Simulation summary

[DFT (r2SCAN)] sphalerite ZnTe, N–vacancy complex (N(Te)–V(Te)), charge +1, Cs symmetry, local vibrational mode: the highest of 6 found about its light atoms, mainly a stretch of Zn-N (remark: the structure may be metastable in r2SCAN; further local modes may be missing): ω_harm = 573 1/cm, harmonic mode frequency ω (64-site supercell, Brillouin zone sampled at one point) = 574 1/cm, localised-mode wavenumber in the harmonic approximation for ¹⁵N rather than ¹⁴N on the defect's N site = 555 1/cm
[r2SCAN+rVV10//rev-vdW-DF2] the reaction RuCl2(CO)3* → RuCl2(CO)2* + CO* on Ru(0001) precovered with 7.9 O per nm², 1.02 nm² cell (remark: the same calculation in rev-vdW-DF2 missed its lab check on clean surfaces' barriers): Ea from the adsorbed reactant = 0.50 eV, Ea,app (from the gas-phase reactant) = -2.89 eV, transition-state destabilization relative to the clean surface, both energies referenced to the gas (positive = less stable) = 2.33 eV
[HSE06 on r2SCAN geometries] amorphous In-Ga oxide (In:Ga = 1:5), O atom (bonded to 3 Ga at 1.83 to 1.90 Å), defect-free, quenched sample 7 (remark: such values missed their lab check; a learned potential made the glass): nuclear quadrupole coupling constant C_Q of ¹⁷O = 5.42 MHz
[rev-vdW-DF2] amorphous SiO2 with 4.1 OH per nm², band of the rock of CH3 bonded to Si (mixed with the antisymmetric Si-C stretch of CH3 bonded to Si; the 3rd highest in wavenumber of 3 such; one mode per cell) at the reacting site after the step O-H* + SiMe3(NC4H8) → O-SiMe2(NC4H8)* + CH4, 1.5 nm² cell (remark: not checked against measurements; one small patch, and a learned potential made the glass; the product may have lower forms): out-of-plane IR intensity per cell = 2.0 km/mol
[DFT (LDA)] perovskite-type BaTiO3 containing 4 K on Ba sites and 4 Ta on Ti sites per 8 formula units, SQS (one configuration), zero-stress relaxation, monoclinic Cc, pseudocubic a ≤ b ≤ c, single domain at 0 K, constant strain (clamped) (remark: the same calculation in r2SCAN+rVV10 missed its lab check; the cell is polar, so this may be a frozen ferroelectric's response): secant permittivity along a between ±1 MV/cm = 92.8, induced polarization along the a axis at 1 MV/cm for the stiffer field polarity = 7.48 μC/cm2, energy storage density at 1 MV/cm along the a axis, in the stiffer sense = 3.44 J/cm³, induced polarization along the a axis at 1 MV/cm for the softer field polarity = 8.78 μC/cm2, energy storage density at 1 MV/cm along the a axis, in the softer sense = 4.06 J/cm³
[DFT (LDA)] zinc-blende-type AlN alloyed with B and Lu at cation fractions of 4.17% and 4.17%, respectively, unstressed, disorder represented by a single Al44B2Lu2N48 quasirandom cell (remark: not checked against measurements): a lattice parameter = 4.341 angstrom
[dielectric-dependent r2SCAN hybrid on r2SCAN geometries] Si [Fd-3m], interstitial Ti in the core of the full 60° dislocation, Burgers vector 1/2⟨110⟩, line along ⟨110⟩, glide plane (111), core structure: glide set, with a 5/7 ring and its core atoms paired along the line, one defect per 15.4 Å of line (remark: the same calculation in r2SCAN missed its lab check): defect–dislocation interaction energy at defect charge q = +1, with attraction counted as positive = 0.32 eV
[hybrid DFT (HSE06)] m-HfO2, Si–vacancy complex (Si(Hf)–V(O)), O site surrounded by 3 Hf atoms averaging 2.08 Å away, m_tot(q = -1) = 1 μB, m_tot(q = -2) = 0 μB (remark: such energies were too low in their lab check): vertical photoionisation energy for electron release from charge state -2 = 1.32 eV
[DD-r2SCAN] 4H-SiC [P6_3mc], N–N complex (N(C)–N(i)), k-type C site, M = 1 μB (q = +1), M = 0 μB (q = 0), metastable structure at q = 0 (remark: it has rearranged away from the named sites; such values missed their lab check): emission bandwidth at 0 K for electron capture by a center of charge +1 = 0.34 eV
[DFT (r2SCAN)] Be at the bcc Mo Σ5 (310)[001] symmetric tilt GB, 0.78 nm² per solute atom (remark: not checked against measurements): solute segregation energy at the as-cleaved fracture surface, no redistribution to more stable sites, relative to a substitutional site in bulk Mo (negative means attraction to the surface) = -1.14 eV
[HSE06 ΔSCF on r2SCAN+rVV10 geometries] OH-terminated anatase TiO2(001) (4.7 terminal OH nm⁻²), surface Ti atom (bonded to 5 O, and to N of the adsorbate; 1.5 Å below the adsorbate-free surface's top heavy atom; one of 2 alike) beside the adsorbed product of the step O-H* + Zr(NMe2)4 → O-Zr(NMe2)3* + HNMe2, coverage = 0.78/nm2 (remark: its lab check passed, but had no case like this; the real surface's full reconstruction is left out; the product may have lower forms; less sure, as electrons probably drifted into a level that the hole pulls down; less sure for a transition metal in a compound): Ti 2p3/2 BE shift from the substrate signal = -0.43 eV
[HSE06-D3(BJ)//r2SCAN+rVV10] Ge(100)-(2×1), with one H on each dimer atom, etch step (*Ge)2(*GeH)Ge(NH2) + HF(g) → (*Ge)2GeF(NH2) + *GeH2 (HF breaking the Ge-Ge dimer bond), 1.28 nm² cell (remark: its k-points omit Γ, so the gap may be too wide): calculated initial thin-slab band gap including surface states = 1.75 eV, E_HOMO − E_vac of the slab before reaction = -4.94 eV, pre-reaction lowest unoccupied energy level of the slab with respect to vacuum = -3.19 eV, calculated transition-state bandgap of the thin slab with surface states = 1.64 eV, calculated band gap of the thin slab with adsorbed products, including surface states = 1.85 eV
[r2SCAN molecular dynamics] InGaZnO4, O knock-on, layered, Ga/Zn-ordered structure, axes b < a < c, bonded to 3 In and 1 Zn, 182-atom cell at 0 K, kicked along [0.54 -0.85 1], 38° from pointing at a bonded neighbour, on a line that passes 0.7 Å from the O atom 4.7 Å ahead: highest kinetic energy reached by any atom except the primary knock-on atom after a recoil of 11.9 eV = 1.4 eV, highest kinetic energy reached by any atom except the primary knock-on atom after a recoil of 14.3 eV = 1.4 eV, highest kinetic energy reached by any atom except the primary knock-on atom after a recoil of 17.2 eV = 1.4 eV, highest kinetic energy reached by any atom except the primary knock-on atom after a recoil of 20.6 eV = 1.5 eV
[r2SCAN+rVV10//rev-vdW-DF2] decomposition of H2O* to OH* + H* over silicon-terminated tetragonal WSi2(112) with preadsorbed oxygen (14.5 atoms/nm²), simulation cell of 1.24 nm² in the surface plane (remark: the same calculation in rev-vdW-DF2 missed its lab check on clean surfaces' barriers; the layer has a lower arrangement that the search missed; the surface itself rearranges; the layer rearranges into a higher form than its reference, and a lower one may exist; may include a further rebuilding of the surface; only an estimate, as no saddle converged): transition-state destabilization relative to the clean surface, both energies referenced to the gas (positive = less stable) = 0.07 eV
[DFT (r2SCAN)] an extra N atom in amorphous Al60Ti40, mean over cells, without zero-point energy (remark: not checked against measurements; a learned potential made the glass): solution energy per atom at the most stable site relative to N2 gas = -2.97 eV
[ωB97M-V//r2SCAN+rVV10] LaF3(0001), ligand transfer F* + Zn(acac)2 → acac* + ZnF(acac), which hands acac to a top La atom (originally bonded to 9 F), 1.33 nm² cell (remark: not checked against measurements): energy of adsorption before the reaction step (negative if bound) = -2.10 eV, reaction energy from the separated reactants to the separated products = 0.60 eV, energy of the adsorbed product state with respect to the separated reactants = -1.35 eV, reaction energy of the product desorption step = 1.96 eV, ΔE (separated reactants → separated products, most stable surface structure found) = 0.44 eV
[DFT-PBEsol] WC [P-6m2], WC-type phase, preloaded to 2 GPa in hydrostatic tension, then stretched along [0001], other stresses kept at their preload values, stress and strain measured from the preloaded state (remark: past the first instability in r2SCAN): Cauchy stress at 12.5% tensile strain = 80.5 GPa, Cauchy stress at 15% tensile strain = 90.1 GPa, Cauchy stress at 17.5% tensile strain = 97.6 GPa, Cauchy stress at 20% tensile strain = 102.6 GPa, Cauchy stress at 22.5% tensile strain = 105.4 GPa, Cauchy stress at 25% tensile strain = 106.9 GPa
[r2SCAN+rVV10//rev-vdW-DF2] the reaction Ni(s) + H2O2(g) → NiO(s) + H2O(g) (remark: not checked against measurements): reaction energy (electronic) = -3.66 eV, ΔrG at 200 °C, pi = 1 bar for every gas = -3.59 eV, ΔrG at 300 °C, pi = 1 bar for every gas = -3.57 eV, ΔrG at 400 °C, pi = 1 bar for every gas = -3.55 eV
[DFT (r2SCAN)] Ir [Fm-3m], (111) cleavage through a layer of substitutional S on Ir sites, S coverage 3.91 atoms nm⁻² or 1 per 4 primitive 1×1 cells, no net cell charge, cleavage through a 2.22 Å interlayer gap, S on the relaxed free surface after separation: work function Φ (of the face with S) = 5.32 eV
[optB86b-vdW on r2SCAN geometries] Ti [P6_3/mmc], Ru(i) migration (remark: not checked against measurements; activation energies built on it missed their lab check): migration energy along [001] = 0.26 eV, migration energy for three-dimensional diffusion = 0.35 eV
[r2SCAN + T-matrix and Boltzmann transport] AlSb [F-43m], interstitial O, neutral, 1e20 defects/cm³ (remark: this method missed its lab check; rough, as an atom is too loosely held to be harmonic): κL (300 K, massless defect, IFC perturbation only) = 28.5 W m⁻¹ K⁻¹
[r2SCAN+rVV10] O-deficient, Tm-doped monoclinic HfO2 (P21/c), 6.25% of cation sites holding Tm and 1.56% of O sites empty for charge neutrality, unstressed, disorder represented by a single Hf30Tm2O63 quasirandom cell: mean Bader net atomic charge on thulium = 2.19 e, mean Bader net atomic charge on hafnium = 2.72 e, mean Bader net atomic charge on oxygen = -1.36 e
[optB88-vdW//rev-vdW-DF2] reaction Zr(CH3)2Cp2(g) + 37/6 SiH2Cl2(g) → ZrSi2(s) + CpH(g) + 25/6 SiCl2(g) + 7/2 C2H4(g) + 13/6 H2(g) + 4 HCl(g) (remark: this method missed its lab check, putting depositions too far uphill): reaction energy (electronic) = 10.34 eV, ΔrG at 200 °C, pi = 1 bar for every gas = 4.90 eV, ΔrG at 300 °C, pi = 1 bar for every gas = 3.82 eV, ΔrG at 400 °C, pi = 1 bar for every gas = 2.74 eV
[TASK on r2SCAN+rVV10 geometries] 2H-stacked MoTe2 (P63/mmc) in which bromine substitutes for 2.08% of the tellurium atoms (impurity density 5.4×10²⁰ cm⁻³), no SOC, bulk layered, periodic neutral dopants at the undoped r2SCAN+rVV10 lattice constants, m site (remark: not checked against measurements; another form is close in energy, and other methods may prefer it): conduction valley energy at K relative to the CB edge, undoped host = 0.027 eV, change on doping in the energy of the conduction valley at K relative to the band edge = 0.001 eV, depth of the K valence valley below the VBM, undoped host = 0.038 eV, Δ(E_VBM − E_K) of the valence valley at K on doping = -0.013 eV